DFT results

formula	symmetry	method	calculated E_gap [eV]
ordered PbGeS0.5Te1.5	R3m	DFT-HSE06	1.01